First-principles data

Crystal; Symmetry; Method; Result
ordered Y2Sn0.5Ge0.5N; P-6m2; r²SCAN; "tin electric field gradient (Vzz) -35.0 ×10²¹ V/m²; η of the EFG at Sn 0.00; germanium electric field gradient (Vzz) -23.7 ×10²¹ V/m²; η of the EFG at Ge 0.00; Ge quadrupolar coupling magnitude 113 MHz; highest nuclear quadrupole resonance frequency of germanium 18.8 MHz"
ordered Nb3In0.5Al0.5; Pm-3; r²SCAN; "reflection dip wavelength λ_dip 490 nm; reflectance at the dip 51 %"
Pt2MnAl intermetallic; P4/mmm; r²SCAN; "Pt 5d PDOS at EF (states/eV/Pt atom) 0.12; Mn 3d PDOS at EF (states/eV/Mn atom) 0.15; Al 3p PDOS at EF (states/eV/Al atom) 0.16"
Mg3Pd2Ga7 intermetallic; C2/c; r²SCAN; "avg. Bader vol. (Mg) 6.8 Å3; avg. Bader vol. (Pd) 24.0 Å3; avg. Bader vol. (Ga) 20.4 Å3"
Sc3Rh3Ge2As; P-62m; r²SCAN; "As quadrupolar coupling magnitude 21.2 MHz; highest nuclear quadrupole resonance frequency of arsenic 10.6 MHz"
Na3In3OsO8 (sodium indium osmium oxide); R-3m; r²SCAN; ΔHf -1.67 eV per atom
NaBa3US6 (sodium barium uranium sulfide); R-3c; r2SCAN+rVV10; "maximum sphere-projected spin moment 1.17 μ_B; average spin splitting within 1 eV below the valence band maximum 0.009 eV; mean spin-splitting energy over the first 1 eV of the unoccupied bands 0.009 eV; energy difference E_non-AM − EAM between the most stable non-altermagnetic and altermagnetic orders -0.4 meV per magnetic atom"
CaZn3(CO3)4; R32; r²SCAN; "elastic stiffness constant C11 217 GPa; elastic stiffness constant C12 137 GPa; elastic stiffness constant C13 76.7 GPa; elastic stiffness constant C33 142 GPa; elastic stiffness constant C44 27.6 GPa; elastic stiffness constant C14 12.1 GPa"
PdPt7Bi2As2 (palladium platinum bismuth arsenide); I4/mmm; r²SCAN; "real dielectric function ε1(633 nm) -9.7; imaginary permittivity ε″ at 633 nm 20"
K4U5O15(TeO3)2; P-1; r²SCAN; bulk elastic modulus 36 GPa
Rb3BO3; P21/c; r²SCAN; "hole effective mass at 13° from the normal to the bc plane 16 mₑ; b-axis hole effective mass 26 mₑ"
C12H15ClN2O2S; P-1; r2SCAN+rVV10; "hole effective mass at 27° from the normal to the bc plane 11 mₑ; hole effective mass mh* at 11° to the [111] axis 14 mₑ; hole effective mass mh* at 23° to the [01−1] axis 37 mₑ"